Computed values

Compound & Case & Method & Remark & Adsorption energy E$_{ads}$ (negative = exothermic) [eV] \\
\hline
HCl adsorbed on amorphous SiO2 with 4.1 OH per nm² & coverage 0.69 per nm², intact & RPBE-D3//r2SCAN+rVV10 & the same calculation in r2SCAN+rVV10 missed its lab check; one small patch, and a learned potential made the glass; the surface is metastable, as it has a lower form & -0.44 \\